First-principles data

Q: What does rev-vdW-DF2 on r2SCAN+rVV10 geometries give for one CO2 molecule in densified amorphous SiO2 (at one cell's bottleneck, in a ring of 10 Si and 10 O atoms, centred 1.97 Å from the nearest atom of the undisturbed glass, closest contact O to O 2.47 Å) (remark: not checked against measurements; the glass is a bond-switching model)?
A: The permeation energy barrier ΔE_perm (top of the easiest pathway through the glass, with the free gas as zero) is 2.13 eV and the diffusion barrier (highest point on the lowest-barrier path through the glass, relative to the lowest-energy site) is 2.24 eV.

Task: estimate the r2SCAN on r2SCAN+rVV10 geometries result for one Ne atom in porous organosilicate glass (SiCOH) with a CH3:Si ratio of 2:3 (Si27C18O45H54 model) (at the bottleneck of one simulation cell, centered 2.89 Å from the nearest atom of the unperturbed glass, shortest guest–host contact Ne···H 2.91 Å) (remark: not checked against measurements; the glass is a bond-switching model; a lower path may be missing; the top is approximate, as no saddle converged).
Answer: permeation energy barrier ΔE_perm (top of the easiest pathway through the glass, with the free gas as zero) -0.02 eV and diffusion barrier (highest point on the lowest-barrier path through the glass, relative to the lowest-energy site) 0.02 eV